Relaxed structures from a DFT study of interstitial As in Mg3CdTe4 (P-43m)

They can include metastable forms and reference structures, such as a clean host or a free molecule. Learned potentials proposed many of the starting structures, and made any amorphous part.

A periodic cell (AsCd6Mg18Te24, charge -1), relaxed in r2SCAN+rVV10:
49
Lattice="6.4584 -6.4584 6.4584 6.4584 -6.4584 -6.4584 6.4584 12.9167 0" pbc="T T T"
Te 7.971 -4.86 -4.967
Te 11.189 4.832 -4.912
Te 8.264 1.571 -4.607
Mg 9.621 -6.467 -3.301
Mg 12.835 3.254 -3.301
Mg 9.668 6.475 -3.266
Mg 6.532 -3.305 -3.163
Mg 12.714 -3.193 -3.214
Mg 9.81 -0.118 -3.09
As 10.459 -4.245 -2.485
Te 14.497 -1.497 -1.731
Te 4.781 1.684 -1.713
Te 14.515 4.797 -1.687
Te 8.009 4.854 -1.741
Te 7.961 -1.524 -1.575
Te 11.286 1.697 -1.592
Te 11.263 8.062 -1.63
Te 12.288 -4.536 -0.612
Mg 9.715 -3.242 -0.191
Cd 6.405 6.591 -0.181
Mg 3.216 -3.179 -0.066
Mg 16.114 3.209 -0.056
Mg 9.567 3.267 -0.053
Mg 15.93 -3.216 -0.036
Cd 12.884 0.017 0.027
Cd 6.362 0.123 0.003
Mg 3.258 3.213 0.026
Cd 12.919 6.435 -0.027
Cd 13.202 -6.92 0.331
Te 8.132 -4.826 1.528
Te 4.855 4.973 1.479
Te 8.03 8.172 1.529
Te 4.805 -1.626 1.597
Te 11.14 -1.513 1.627
Te 7.981 1.737 1.649
Te 14.524 1.671 1.629
Te 11.2 4.865 1.565
Te 11.226 -8.268 1.735
Mg 6.488 -3.239 3.12
Mg 12.839 -3.215 3.068
Mg 9.62 6.546 3.127
Mg 9.688 -6.435 3.166
Mg 9.587 0.114 3.225
Mg 12.856 3.298 3.152
Te 8.061 -8.06 4.749
Te 4.785 -4.772 4.705
Te 8.152 -1.731 4.755
Te 11.175 1.788 4.754
Cd 12.793 6.446 6.333

A periodic cell (AsCd6Mg18Te24, charge +2, atomic moments summing to 0.5 μB), relaxed in r2SCAN+rVV10 with forces of up to 0.11 eV/Å left:
49
Lattice="6.4584 -6.4584 6.4584 6.4584 -6.4584 -6.4584 6.4584 12.9167 0" pbc="T T T"
Te 11.138 -1.485 -4.993
Te 8.136 -4.797 -4.855
Te 8.048 1.661 -4.701
Te 11.358 4.905 -4.736
Mg 9.772 -6.449 -3.34
Mg 6.474 -3.294 -3.224
Mg 9.703 0.019 -3.169
Mg 13.029 3.296 -3.205
Mg 9.693 6.514 -3.209
Mg 6.399 3.271 -3.134
Te 8.129 -1.681 -1.677
Te 11.349 1.663 -1.688
Te 8.055 4.906 -1.654
Te 8.196 -7.983 -1.648
Te 4.824 -4.808 -1.611
Te 11.448 -4.726 -1.602
As 14.192 -4.407 -1.616
Te 14.433 -1.709 -1.622
Te 4.762 1.627 -1.646
Te 8.066 11.224 -1.622
Cd 6.399 -0.088 -0.131
Mg 16.141 3.209 -0.07
Mg 3.152 3.27 -0.103
Mg 9.732 3.302 -0.136
Cd 6.431 6.576 -0.07
Cd 6.489 -6.418 -0.024
Cd 0.042 0.004 -0.016
Mg 9.67 9.661 0.016
Mg 9.677 -3.149 0.077
Cd 12.792 0.066 0.105
Mg 16.217 -3.168 0.23
Cd 12.908 -6.627 0.262
Te 8.087 1.631 1.387
Te 8.12 -4.816 1.635
Te 4.85 -1.664 1.594
Te 14.565 1.633 1.602
Te 11.329 4.793 1.55
Te 11.189 -8.192 1.721
Te 11.253 -1.606 1.71
Te 8.086 8.058 1.664
Mg 6.365 3.31 2.746
Mg 9.767 6.399 3.121
Mg 6.427 -3.259 3.213
Mg 9.613 0.087 3.152
Mg 12.911 3.232 3.19
Mg 9.621 -6.484 3.263
Te 8.003 -1.52 4.776
Te 11.142 1.743 4.809
Te 11.266 8.028 4.801

A periodic cell (AsCd6Mg18Te24, charge +1), relaxed in r2SCAN+rVV10:
49
Lattice="6.4584 -6.4584 6.4584 6.4584 -6.4584 -6.4584 6.4584 12.9167 0" pbc="T T T"
Te 8.06 -4.748 -4.87
Te 11.262 -1.676 -4.806
Te 8.115 1.726 -4.831
Te 11.396 4.789 -4.832
Mg 6.575 -2.979 -3.371
Mg 13.021 3.086 -3.355
Mg 9.739 0.084 -3.301
Mg 9.631 -6.274 -3.193
Mg 12.935 -3.199 -3.209
Mg 9.828 6.356 -3.186
Te 4.702 1.717 -1.781
Te 14.701 4.653 -1.766
Te 4.897 -4.561 -1.743
Te 14.616 -1.614 -1.657
Te 8.052 -1.414 -1.68
Te 11.398 1.6 -1.667
Te 11.253 -4.717 -1.599
Te 8.17 4.78 -1.627
Mg 9.745 -2.936 -0.142
Cd 6.264 0.101 -0.076
Mg 9.593 2.98 -0.077
Mg 3.2 3.289 -0.05
Mg 9.81 -9.809 -0.044
Cd 12.902 -6.33 0.031
Mg 16.202 -3.206 -0.022
Mg 3.221 -3.091 -0.029
Cd 13.029 -0.005 0.011
Cd 6.49 6.327 0.038
Cd 12.871 5.377 0.073
As 5.664 -5.16 0.726
Te 8.219 8.005 1.504
Te 11.215 -8.02 1.554
Te 8.089 -4.452 1.561
Te 4.701 -1.465 1.647
Te 11.306 -1.529 1.644
Te 7.955 1.565 1.623
Te 14.721 1.565 1.677
Te 11.098 4.258 1.857
Mg 9.574 -6.402 3.101
Mg 9.791 6.39 3.139
Mg 12.924 -3.164 3.201
Mg 9.659 0.061 3.226
Mg 6.386 -2.98 3.253
Mg 13.025 2.979 3.364
Te 8.061 -8.045 4.734
Te 4.92 -4.861 4.708
Te 8.057 -1.51 4.868
Te 11.306 1.515 4.933
Cd 6.482 -6.445 6.434

A periodic cell (AsCd6Mg18Te24, atomic moments summing to 0.5 μB), relaxed in r2SCAN+rVV10 with forces of up to 0.20 eV/Å left:
49
Lattice="6.4584 -6.4584 6.4584 6.4584 -6.4584 -6.4584 6.4584 12.9167 0" pbc="T T T"
Cd 6.446 -6.397 -6.397
Te 8.083 -4.752 -4.841
Te 11.27 4.815 -4.838
Mg 9.563 -0.068 -3.373
Mg 9.673 -6.419 -3.315
Mg 6.372 -3.252 -3.259
Mg 6.45 3.173 -3.226
Mg 12.9 3.194 -3.211
Mg 9.81 6.326 -3.043
Te 14.514 -1.799 -1.794
Te 11.118 1.569 -1.802
Te 8.083 -8.015 -1.73
Te 11.265 -4.825 -1.709
Te 8.057 -1.69 -1.697
Te 4.813 1.583 -1.653
Te 8.051 4.768 -1.609
Te 4.905 -4.86 -1.508
Te 1.641 -1.573 -1.518
Mg 9.761 -9.634 -0.182
Cd 12.537 -0.382 -0.216
Cd 12.917 -6.42 -0.082
Mg 9.628 -3.305 -0.072
Cd 6.439 -0.079 -0.06
As 14.358 1.414 -0.053
Mg 3.213 3.219 -0.08
Mg 16.117 -3.213 -0.029
Mg 9.686 3.154 -0.035
Cd 6.463 6.449 0.018
Mg 9.68 9.654 0.033
Cd 6.525 -6.526 0.075
Te 11.329 -8.053 1.535
Te 8.092 1.544 1.547
Te 8.142 -4.874 1.648
Te 14.505 -4.796 1.561
Te 4.819 -1.648 1.626
Te 4.791 4.79 1.568
Te 11.269 4.759 1.615
Te 11.154 -1.771 1.684
Te 8.088 8.062 1.662
Te 15.036 2.085 2.311
Mg 6.424 3.128 3.073
Mg 9.709 -6.537 3.217
Mg 6.517 -3.224 3.16
Mg 9.669 0.017 3.217
Mg 9.687 6.425 3.248
Mg 12.824 3.337 3.402
Te 4.93 -4.843 4.729
Te 8.091 -1.62 4.783
Te 11.259 1.601 4.853

A periodic cell (AsCd6Mg18Te24, atomic moments summing to 0.5 μB), relaxed in r2SCAN+rVV10:
49
Lattice="6.4584 -6.4584 6.4584 6.4584 -6.4584 -6.4584 6.4584 12.9167 0" pbc="T T T"
Cd 6.439 -6.432 -6.435
Te 11.274 -1.606 -4.781
Te 11.286 4.847 -4.787
Te 8.081 -4.923 -4.685
Te 8.108 1.717 -4.717
Mg 12.921 3.197 -3.267
Mg 6.46 -3.244 -3.169
Mg 12.895 -3.231 -3.211
Mg 9.655 -0.015 -3.186
Mg 9.69 6.507 -3.24
Mg 9.709 -6.529 -3.143
Te 14.603 -1.688 -1.681
Te 11.285 1.635 -1.665
Te 8.076 4.893 -1.672
Te 11.226 -4.771 -1.601
Te 8.062 -1.622 -1.582
Te 4.764 1.694 -1.628
Te 14.584 4.702 -1.648
Te 11.283 8.07 -1.601
Te 8.075 11.276 -1.564
Cd 13.058 0.06 -0.136
Mg 9.68 3.282 -0.106
Cd 12.905 6.315 -0.089
Mg 9.78 -9.704 0.002
Cd 6.405 0.022 0.013
Cd 6.476 6.437 0.033
Mg 9.686 9.669 0.021
Mg 9.623 -3.197 0.105
Mg 16.145 -3.189 0.055
Cd 12.738 -6.214 0.244
Mg 3.248 3.137 0.187
Te 8.066 -5.013 1.546
Te 11.424 -1.555 1.489
Te 8.05 1.777 1.523
Te 4.797 -1.637 1.637
Te 14.58 1.667 1.613
Te 11.287 4.751 1.601
Te 8.112 8.058 1.642
Te 11.228 -8.095 1.771
Mg 9.984 0.382 2.972
Mg 6.471 -3.339 3.113
As 8.446 -1.591 3.212
Mg 12.967 3.256 3.234
Mg 9.708 6.389 3.181
Mg 9.621 -6.46 3.306
Mg 12.861 -3.145 3.252
Te 11.26 8.012 4.772
Te 11.351 1.717 4.91
Te 7.498 -2.034 5.561

A periodic cell (AsCd6Mg18Te24, charge -1), relaxed in r2SCAN+rVV10:
49
Lattice="6.4584 -6.4584 6.4584 6.4584 -6.4584 -6.4584 6.4584 12.9167 0" pbc="T T T"
Te 8.045 -4.875 -4.874
Te 11.217 4.873 -4.873
Mg 12.909 3.27 -3.378
Mg 9.699 -6.463 -3.316
Mg 6.407 -3.315 -3.253
Mg 9.603 -0.052 -3.328
Mg 9.478 6.391 -3.301
Te 14.659 -1.72 -1.853
Te 11.216 1.692 -1.866
Te 11.28 -4.844 -1.701
Te 8.084 -1.722 -1.698
Te 14.558 4.812 -1.747
Te 11.191 7.987 -1.71
Te 8.066 4.69 -1.57
Te 4.81 1.448 -1.499
Cd 13.207 0.267 -0.554
Mg 9.857 -9.55 -0.145
Mg 3.189 3.181 -0.053
Cd 12.828 6.334 -0.106
Mg 9.676 9.631 -0.056
Mg 9.641 -3.334 -0.035
Mg 16.083 -3.228 0.026
Cd 6.48 -0.179 0.041
Mg 9.678 3.092 0.009
Cd 6.432 6.401 -0.033
Cd 12.843 -6.406 0.065
Te 14.741 1.803 1.447
Te 7.986 -5.001 1.555
Te 4.803 -1.762 1.649
Te 8.136 1.461 1.638
Te 11.311 4.678 1.579
Te 4.79 4.762 1.603
Te 8.088 8.045 1.59
Te 11.273 -8.062 1.695
Te 14.457 -4.765 1.67
Te 12.317 -0.638 1.862
As 10.457 -2.48 2.177
Mg 6.473 3.137 3.113
Mg 9.782 6.424 3.092
Mg 6.567 -3.261 3.196
Mg 12.688 -3.248 3.246
Mg 9.735 -0.217 3.225
Mg 12.894 3.017 3.164
Mg 9.616 -6.48 3.265
Te 4.859 -4.848 4.729
Te 14.483 4.71 4.778
Te 7.967 -1.617 4.949
Te 11.193 1.598 4.891
Cd 12.895 6.409 6.376

A periodic cell (AsCd6Mg18Te24, charge -1), relaxed in r2SCAN+rVV10 with forces of up to 0.11 eV/Å left:
49
Lattice="6.4584 -6.4584 6.4584 6.4584 -6.4584 -6.4584 6.4584 12.9167 0" pbc="T T T"
Te 8.235 -4.646 -4.97
Te 11.243 -1.595 -4.748
Te 12.266 5.807 -4.565
As 10.404 3.954 -4.31
Mg 9.469 -6.503 -3.267
Mg 6.409 -3.396 -3.251
Mg 6.567 3.202 -3.256
Mg 12.845 -3.303 -3.246
Mg 9.593 0.012 -3.193
Mg 12.657 3.227 -3.224
Mg 9.708 6.232 -3.234
Te 11.18 -4.911 -1.687
Te 8.008 -1.707 -1.66
Te 14.519 -1.679 -1.719
Te 4.84 1.636 -1.714
Te 14.507 4.699 -1.557
Te 11.162 8.075 -1.556
Te 11.259 1.469 -1.487
Te 7.955 4.846 -1.485
Cd 12.819 -6.57 -0.079
Mg 16.099 -3.289 -0.106
Cd 6.409 -0.019 -0.057
Mg 3.361 3.362 -0.112
Mg 9.664 -3.259 -0.045
Mg 16.133 3.128 0.022
Mg 9.64 3.189 -0.025
Cd 12.869 6.42 -0.038
Mg 9.611 9.719 0.032
Cd 12.93 -0.147 0.058
Cd 6.37 6.515 0.088
Te 14.445 -4.969 1.536
Te 11.286 -8.203 1.611
Te 8.064 -4.848 1.586
Te 4.738 -1.563 1.605
Te 14.596 1.485 1.643
Te 8.037 1.591 1.611
Te 11.241 4.783 1.619
Te 11.262 -1.75 1.662
Te 7.983 8.181 1.668
Mg 9.744 -6.457 3.114
Mg 6.439 -3.168 3.091
Mg 12.93 3.153 3.119
Mg 9.597 6.45 3.124
Mg 9.692 -0.009 3.158
Te 8.168 -8.146 4.632
Te 4.749 -4.743 4.614
Te 8.085 -1.638 4.731
Te 11.285 1.615 4.751
Cd 6.705 -6.184 5.953

A periodic cell (AsCd6Mg18Te24, charge -1), relaxed in r2SCAN+rVV10 with forces of up to 0.14 eV/Å left:
49
Lattice="6.4584 -6.4584 6.4584 6.4584 -6.4584 -6.4584 6.4584 12.9167 0" pbc="T T T"
Te 8.06 -4.938 -4.964
Te 11.338 4.742 -4.918
Te 8.191 1.516 -4.802
Mg 6.444 -3.289 -3.308
Mg 13.009 3.203 -3.3
Mg 9.77 6.39 -3.313
Mg 9.625 -6.366 -3.154
Mg 9.724 -0.207 -3.216
Mg 6.562 3.125 -3.231
Mg 12.812 -3.115 -3.095
As 8.669 -2.467 -2.497
Te 11.423 1.586 -1.734
Te 4.713 1.688 -1.706
Te 8.244 4.718 -1.712
Te 11.29 8.05 -1.673
Te 11.401 -4.945 -1.559
Te 14.616 -1.637 -1.587
Te 14.542 4.811 -1.633
Te 8.381 -0.63 -0.626
Mg 9.664 -3.197 -0.19
Cd 6.596 6.399 -0.173
Mg 3.245 -3.243 -0.069
Mg 16.169 3.198 -0.05
Cd 13.037 -6.564 0.011
Mg 16.181 -3.359 -0.043
Cd 12.933 -0.035 0.018
Mg 9.716 3.032 -0.045
Mg 3.209 3.265 0.028
Cd 12.894 6.424 -0.005
Cd 6.011 0.297 0.321
Te 8.083 -4.791 1.528
Te 4.974 4.85 1.483
Te 8.146 8.047 1.544
Te 11.272 -8.118 1.595
Te 11.401 -1.773 1.628
Te 14.61 1.595 1.61
Te 11.272 4.744 1.576
Te 4.66 -1.669 1.737
Te 8.05 1.808 1.838
Mg 9.661 -6.438 3.122
Mg 9.704 -0.08 3.072
Mg 6.469 -3.236 3.169
Mg 12.921 3.167 3.158
Mg 9.694 6.393 3.168
Te 8.134 -1.679 4.743
Te 11.314 1.542 4.729
Te 14.585 4.767 4.7
Te 11.287 8.056 4.745
Cd 12.924 6.361 6.311

A periodic cell (AsCd6Mg18Te24, charge -2, atomic moments summing to 0.5 μB), relaxed in r2SCAN+rVV10 with forces of up to 0.13 eV/Å left:
49
Lattice="6.4584 -6.4584 6.4584 6.4584 -6.4584 -6.4584 6.4584 12.9167 0" pbc="T T T"
Te 11.115 4.564 -5.085
Te 8.121 1.445 -4.804
Te 9.335 -3.684 -4.315
As 7.037 -5.823 -4.197
Mg 12.307 -3.32 -3.417
Mg 9.689 -0.413 -3.364
Mg 10.012 6.438 -3.37
Mg 12.757 3.253 -3.252
Mg 9.351 -6.414 -3.202
Mg 6.578 -3.486 -3.225
Te 14.281 -1.815 -1.791
Te 4.872 1.617 -1.76
Te 8.236 4.855 -1.828
Te 11.153 1.496 -1.715
Te 7.964 -1.639 -1.481
Te 14.474 4.623 -1.486
Te 11.16 8.153 -1.475
Te 11.232 -5.065 -1.441
Cd 6.82 6.813 -0.35
Mg 3.58 3.587 -0.299
Mg 15.923 -3.423 -0.187
Cd 12.888 -0.042 -0.091
Mg 9.602 3.163 -0.087
Mg 9.643 -3.302 0.001
Mg 16.16 3.069 0.037
Cd 12.849 6.419 -0.04
Cd 12.912 -6.646 0.11
Mg 3.196 -3.067 0.07
Cd 6.401 0.055 0.074
Te 5.213 5.254 1.267
Te 8.028 -4.881 1.643
Te 11.261 -1.675 1.602
Te 14.562 1.473 1.632
Te 11.174 4.782 1.569
Te 11.308 -8.305 1.711
Te 4.724 -1.494 1.734
Te 7.952 1.752 1.67
Te 8.128 8.238 1.684
Mg 9.722 -6.512 3.143
Mg 12.998 -3.252 3.132
Mg 9.6 0.005 3.087
Mg 12.921 3.226 3.058
Mg 6.341 -3.261 3.164
Mg 9.514 6.336 3.196
Te 11.252 1.657 4.606
Te 8.039 -1.649 4.697
Te 14.54 4.79 4.698
Te 11.193 7.986 4.713
Cd 12.922 6.428 6.35

A periodic cell (AsCd6Mg18Te24, atomic moments summing to 0.5 μB), relaxed in r2SCAN+rVV10 with forces of up to 0.11 eV/Å left:
49
Lattice="6.4584 -6.4584 6.4584 6.4584 -6.4584 -6.4584 6.4584 12.9167 0" pbc="T T T"
Te 11.298 4.728 -4.852
Te 8.001 -4.888 -4.778
Te 7.998 1.621 -4.715
As 10.694 -2.535 -3.877
Mg 9.762 6.432 -3.304
Mg 9.543 -0.174 -3.186
Mg 12.878 3.15 -3.204
Mg 6.374 3.234 -3.171
Mg 9.618 -6.457 -3.117
Mg 12.958 -3.442 -3.074
Mg 6.441 -3.253 -3.141
Te 11.253 1.485 -1.674
Te 8.241 4.726 -1.741
Te 14.542 -1.715 -1.586
Te 1.652 -1.644 -1.636
Te 17.704 1.583 -1.607
Te 14.488 4.763 -1.595
Te 11.242 8.059 -1.607
Te 4.768 1.677 -1.527
Te 11.242 -4.964 -1.42
Te 7.921 -1.63 -1.444
Cd 6.921 6.685 -0.324
Mg 16.125 -3.355 0.041
Mg 3.259 -3.193 0.016
Cd 12.901 -0.064 0.017
Mg 9.739 3.13 -0.014
Mg 16.133 3.205 0.017
Cd 12.902 6.457 0.013
Mg 9.633 -3.238 0.062
Mg 3.117 3.239 0.072
Cd 12.917 -6.574 0.154
Cd 6.347 0.045 0.151
Te 4.558 5.692 0.766
Te 14.551 1.583 1.622
Te 11.25 4.816 1.597
Te 11.228 -8.163 1.733
Te 8.049 -4.85 1.686
Te 4.737 -1.613 1.737
Te 11.24 -1.64 1.679
Te 8.127 1.612 1.669
Te 8.186 8.121 1.687
Mg 12.974 3.303 3.126
Mg 6.377 -3.267 3.236
Mg 9.696 -6.425 3.28
Mg 9.687 -0.02 3.306
Mg 9.674 6.373 3.27
Te 11.346 1.746 4.707
Te 7.991 -1.669 4.816
Cd 12.889 6.388 6.443

A periodic cell (AsCd6Mg18Te24, atomic moments summing to 0.5 μB), relaxed in r2SCAN+rVV10 with forces of up to 0.11 eV/Å left:
49
Lattice="6.4584 -6.4584 6.4584 6.4584 -6.4584 -6.4584 6.4584 12.9167 0" pbc="T T T"
Te 8.077 -4.964 -5.013
Te 11.337 4.753 -4.899
Te 8.17 1.511 -4.8
Mg 6.431 -3.429 -3.328
Mg 9.862 -0.137 -3.27
Mg 13.015 3.219 -3.298
Mg 9.767 6.4 -3.311
Mg 9.594 -6.43 -3.194
Mg 12.855 -3.117 -3.167
Mg 6.551 3.145 -3.239
As 8.702 -2.482 -2.579
Te 11.419 1.626 -1.71
Te 4.757 1.667 -1.694
Te 8.225 4.738 -1.726
Te 11.308 -4.865 -1.625
Te 14.595 -1.656 -1.593
Te 14.552 4.798 -1.607
Te 11.283 8.033 -1.641
Te 8.378 -0.717 -0.753
Cd 6.611 6.443 -0.191
Mg 9.681 9.669 -0.068
Mg 9.728 -9.718 -0.016
Cd 12.963 -6.509 0.002
Mg 16.17 -3.334 -0.012
Mg 9.706 -3.21 -0.026
Cd 12.95 -0.015 0.003
Mg 9.72 3.105 -0.047
Mg 3.206 3.265 -0.019
Cd 12.89 6.4 0.009
Cd 6.012 0.257 0.35
Te 4.99 4.843 1.428
Te 11.322 -8.13 1.633
Te 8.085 -4.822 1.564
Te 14.608 1.597 1.616
Te 11.261 4.756 1.603
Te 8.139 8.05 1.56
Te 4.675 -1.707 1.739
Te 11.379 -1.698 1.661
Te 8.058 1.754 1.763
Mg 9.686 -6.466 3.151
Mg 6.467 -3.265 3.201
Mg 9.702 -0.031 3.161
Mg 12.921 3.172 3.155
Mg 9.676 6.401 3.187
Te 14.584 4.76 4.7
Te 8.086 -1.641 4.758
Te 11.309 1.589 4.758
Te 11.27 8.055 4.763
Cd 12.895 6.336 6.289

A periodic cell (AsCd6Mg18Te24, charge +2, atomic moments summing to 0.5 μB), relaxed in r2SCAN+rVV10 with forces of up to 0.14 eV/Å left:
49
Lattice="6.4584 -6.4584 6.4584 6.4584 -6.4584 -6.4584 6.4584 12.9167 0" pbc="T T T"
Cd 6.439 -6.359 -6.321
Te 8.285 -4.816 -4.822
Te 8.187 1.626 -4.762
Te 11.324 4.801 -4.837
As 6.858 -2.862 -3.58
Mg 3.488 -3.199 -3.251
Mg 12.921 3.189 -3.254
Mg 9.829 0.006 -3.23
Mg 6.514 3.204 -3.218
Mg 9.821 -6.476 -3.149
Mg 9.741 6.322 -3.145
Te 8.076 -8.075 -1.731
Te 11.396 -4.818 -1.618
Te 1.707 -1.658 -1.616
Te 8.268 -1.655 -1.609
Te 14.645 -1.672 -1.624
Te 4.894 1.601 -1.64
Te 11.349 1.649 -1.583
Te 8.12 4.756 -1.592
Te 11.323 8.049 -1.593
Mg 16.094 3.194 -0.185
Cd 13.153 -6.371 -0.075
Cd 12.92 -0.11 -0.084
Mg 16.203 -3.275 0.003
Cd 6.503 -0.052 -0.026
Mg 9.712 3.189 0.042
Mg 3.387 3.272 -0.023
Cd 6.524 6.434 0.002
Cd 6.592 -6.545 0.076
Mg 9.838 -3.281 0.054
Mg 9.72 9.59 0.128
Te 11.09 -7.899 1.419
Te 8.066 -4.727 1.604
Te 4.839 -1.623 1.617
Te 8.13 1.562 1.624
Te 11.313 4.821 1.628
Te 11.361 -1.632 1.674
Te 14.639 1.632 1.684
Te 4.922 4.813 1.658
Te 8.111 8.034 1.695
Mg 9.625 -6.283 3.235
Mg 6.464 -3.163 3.233
Mg 9.734 -0.01 3.24
Mg 6.557 3.212 3.208
Mg 12.871 3.224 3.249
Mg 9.748 6.435 3.252
Te 4.91 -4.838 4.81
Te 8.175 -1.684 4.826
Te 11.334 1.595 4.843

A periodic cell (AsCd12Mg36Te48, charge -1), relaxed in r2SCAN+rVV10:
97
Lattice="6.4584 12.9167 6.4584 6.4584 6.4584 -12.9167 -6.4584 12.9167 -6.4584" pbc="T T T"
As 0.797 20.15 -17.155
Mg 3.21 25.701 -16.163
Mg 3.22 12.945 -16.147
Mg -0.009 16.21 -16.119
Mg 3.049 19.394 -16.117
Te 4.775 27.436 -14.576
Te 4.841 14.523 -14.526
Te 4.816 20.931 -14.457
Te 1.657 17.627 -14.392
Mg 3.266 9.684 -12.896
Cd 0.035 12.941 -12.931
Cd 6.475 12.867 -12.887
Cd 0.001 19.38 -12.929
Cd 6.483 19.369 -12.859
Mg 3.229 22.61 -12.909
Cd 6.456 25.87 -12.907
Mg 3.286 16.076 -12.838
Te 8.108 14.509 -11.263
Te -1.637 17.74 -11.272
Te 1.635 21.017 -11.262
Te 8.111 21.029 -11.254
Te 4.826 24.217 -11.265
Te 8.08 27.503 -11.264
Te 4.89 11.214 -11.243
Te 1.712 14.47 -11.246
Te 4.873 17.705 -11.24
Mg 0.09 16.158 -9.77
Mg 3.308 6.467 -9.673
Mg 6.505 9.501 -9.685
Mg 0.008 9.674 -9.667
Mg 6.479 16.099 -9.653
Mg 3.279 19.391 -9.718
Mg 9.681 19.376 -9.679
Mg 6.469 22.626 -9.679
Mg 3.232 25.857 -9.681
Mg 3.287 12.837 -9.648
Te -1.546 14.543 -8.229
Te 1.602 11.295 -8.059
Te 4.803 14.554 -8.058
Te 8.087 17.735 -8.079
Te 1.685 17.764 -8.132
Te 4.843 21.021 -8.088
Te 1.629 24.222 -8.092
Te 8.123 24.198 -8.086
Te 4.826 27.478 -8.079
Te 8.016 11.279 -8.015
Te 4.729 8.13 -7.947
Mg -2.885 16.501 -6.845
Cd 0.209 19.592 -6.565
Mg 3.219 3.252 -6.47
Cd -0.012 6.496 -6.47
Mg 9.634 16.079 -6.453
Mg 3.283 22.669 -6.478
Mg 3.159 9.733 -6.379
Mg -3.252 9.753 -6.421
Cd -0.039 12.947 -6.429
Cd 6.433 12.921 -6.411
Mg 3.207 16.163 -6.435
Cd 6.476 19.388 -6.431
Te -1.394 17.991 -4.93
Te 1.548 8.155 -4.791
Te 4.767 11.33 -4.772
Te -1.688 11.352 -4.781
Te 1.588 14.589 -4.801
Te 8.041 14.555 -4.771
Te 11.194 17.654 -4.844
Te 4.799 17.775 -4.808
Te 8.119 21.011 -4.8
Te 1.731 21.127 -4.795
Te 4.879 24.216 -4.833
Te -3.805 15.547 -4.548
Mg 3.231 6.536 -3.311
Mg 6.462 9.736 -3.263
Mg 3.232 25.839 -3.284
Mg -0.065 9.742 -3.19
Mg 3.175 12.96 -3.195
Mg -0.159 16.126 -3.244
Mg 6.444 16.194 -3.207
Mg 3.194 19.383 -3.188
Mg -0.039 22.605 -3.216
Te 1.607 4.911 -1.774
Te 4.834 8.139 -1.681
Te 1.562 17.73 -1.653
Te 1.642 24.204 -1.689
Te 1.634 11.277 -1.602
Te 4.798 14.59 -1.627
Te 8.085 17.782 -1.628
Te 4.784 21.043 -1.616
Mg 3.223 9.655 0.008
Cd 6.426 12.929 -0.013
Mg 3.18 16.179 -0.013
Te 4.803 11.281 1.627
Te 8.078 14.561 1.606
Te 4.79 17.773 1.601
Mg 6.428 16.163 3.171
Te 4.818 14.573 4.778
Cd 6.462 12.926 6.385

A periodic cell (AsCd12Mg36Te48, charge +1), relaxed in r2SCAN+rVV10:
97
Lattice="6.4584 12.9167 6.4584 6.4584 6.4584 -12.9167 -6.4584 12.9167 -6.4584" pbc="T T T"
Te 1.645 20.978 -17.457
Mg 0.167 16.041 -15.997
Mg 3.317 19.21 -16.032
Te 4.817 14.544 -14.552
Te 1.67 17.715 -14.42
Cd 0.103 12.875 -12.97
Mg 3.344 9.593 -12.894
Mg -3.193 16.135 -12.936
Mg 3.251 22.599 -12.88
Mg 3.278 16.092 -12.828
Cd 0.006 19.389 -12.839
As 5.705 7.179 -11.794
Te 4.886 11.252 -11.28
Te 1.653 14.49 -11.25
Te -1.625 17.701 -11.266
Te 4.871 17.718 -11.252
Te 4.851 24.196 -11.267
Te 1.67 21.008 -11.242
Mg 3.277 12.873 -9.675
Mg 9.686 12.923 -9.683
Mg -0.004 16.085 -9.69
Mg 6.515 16.13 -9.66
Mg 3.246 19.336 -9.683
Mg 0.013 22.604 -9.679
Mg 6.485 22.596 -9.675
Mg 3.259 25.828 -9.686
Mg 3.173 6.507 -9.515
Mg 6.444 9.777 -9.507
Te 1.661 11.248 -8.09
Te -1.676 14.496 -8.098
Te 4.862 14.539 -8.09
Te 1.636 17.676 -8.127
Te 8.144 17.771 -8.081
Te 4.846 20.982 -8.114
Te 8.181 24.123 -8.084
Te 1.649 24.206 -8.107
Te 4.862 27.432 -8.076
Te 4.828 8.119 -7.979
Te 8.139 11.353 -7.998
Cd -0.01 6.561 -6.508
Cd 0.028 12.902 -6.495
Mg -3.306 16.068 -6.489
Mg 3.24 16.118 -6.474
Mg 9.769 16.216 -6.467
Cd -0.066 19.259 -6.534
Mg 3.226 22.565 -6.51
Mg -3.196 9.635 -6.441
Mg 3.244 9.729 -6.372
Cd 6.515 13.009 -6.384
Cd 6.451 19.37 -6.449
Te 1.634 20.885 -4.958
Te -1.612 11.256 -4.857
Te -1.724 17.674 -4.851
Te 4.909 24.137 -4.94
Te 1.646 8.082 -4.805
Te 4.872 11.332 -4.795
Te 1.627 14.541 -4.844
Te 8.193 14.649 -4.787
Te 4.831 17.713 -4.842
Te 8.145 20.959 -4.83
Te 11.315 17.7 -4.504
Mg -0.015 22.455 -3.415
Mg 3.361 25.806 -3.402
Mg -0.016 16.134 -3.272
Mg 3.221 19.347 -3.27
Mg 6.508 22.595 -3.277
Mg 3.233 6.42 -3.235
Mg 0.001 9.664 -3.236
Mg 3.216 12.918 -3.234
Mg 6.459 16.162 -3.215
Te 1.832 23.965 -1.952
Te 4.817 8.068 -1.669
Te 1.623 11.271 -1.659
Te -1.66 14.567 -1.665
Te 4.811 14.558 -1.653
Te 1.6 17.745 -1.683
Te 4.81 21.036 -1.721
Te 1.606 4.791 -1.643
Te 8.054 17.729 -1.567
Te -1.611 21.036 -1.642
Cd -0.06 12.886 -0.062
Mg 3.198 16.157 -0.052
Cd 0.006 6.47 -0.013
Mg 3.221 9.664 -0.05
Cd 6.45 12.922 -0.044
Cd -0.008 19.361 -0.011
Te 1.541 14.572 1.517
Te 4.79 17.83 1.506
Te 1.658 8.087 1.624
Te 4.829 11.255 1.575
Te 8.123 14.523 1.587
Te 1.652 20.982 1.622
Mg 3.094 12.869 3.019
Mg 6.517 16.294 2.993
Mg 3.243 19.346 3.234
Te 4.634 14.771 4.326
Cd 6.481 12.889 5.254
